{"compound": "Co3NiSi4", "space_group": "R3", "method": "DFT-PBE", "mean atomic volume [A^3/atom]": 11.0}
{"compound": "GaAl₅As₃P₃", "space_group": "Pmm2, No. 25", "method": "r²SCAN+D3(BJ)", "mean atomic volume [A^3/atom]": 21.4}